PET-MAD-S 1.6 (machine-learned potential) gives CaZnCl4 (space group I41/a) a bulk modulus of 43 GPa.